Calculated properties

- amorphous InGaZnO4 (cooled at 3 K/ps), Ga atom (bonded to 5 O; to 4 O without the defect; 2.39 Å from the defect) at interstitial H (charge -1; as a hydroxyl; nearest metals Ga at 2.4 Å, In at 2.5 Å, In at 2.8 Å, In at 3.2 Å and Zn at 3.3 Å): r2SCAN meta-GGA (remark: such values missed their lab check; a learned potential made the glass; it may ionize in a larger cell; metals trap two of the electrons, and in HSE06 such forms are almost never as stable as charge +1; includes a lasting rearrangement of the glass) C_Q (e²qQ/h) of ⁷¹Ga -11.2 MHz, EFG tensor asymmetry 0.80